Within r²SCAN on HSE06 geometries, the Ge–vacancy pair (Ge_Si–V_Si) in c-Si (charge -1, spin 3/2, about C3v symmetry, nucleus: Si with 4 Si at 2.36 to 2.37 Å, 3.94 Å from the atom with the most spin, mean of 3 alike) (remark: the ground state is unsure; the isotropic part lacks core polarization) is found to have an isotropic ²⁹Si hyperfine parameter A_iso of -9.75 MHz and an axial spin-dipolar term b of the ²⁹Si A-tensor (A∥ = a_iso + 2b) of -1.45 MHz.